Calculations on the (111) surface of DyAl3 [Pm-3m] (7.3 Å film) with DFT (PBEsol) yield a mean distance to the nearest neighbour of 2.867 Å, a distance between the film's outermost nuclei of 5.033 Å and a shortest distance between two atoms of 2.792 Å. Calculations on the point defect V_{N}⁰ (next to 2 Ti and 4 Zr) in ordered Zr0.75Ti0.25N [Cmmm, no. 65] (periodic cell with 32 atoms) with DFT (r2SCAN) yield a density of states within about 0.4 eV of the Fermi level of 0.360 states/eV per atom. With HISS, we obtain for the point defect Ru_{Pt} in Pt2Al3 [P-3m1, no. 164] (1 of 18 replaced) a density of states within about 0.4 eV of the Fermi level of 0.178 states/eV per atom. Calculations on HfFeB4(010) surface [Cmmm, no. 65] (9.0 Å thick film) with DFT (r2SCAN) yield a density of states within about 0.2 eV of the Fermi level of 0.293 states/eV per atom.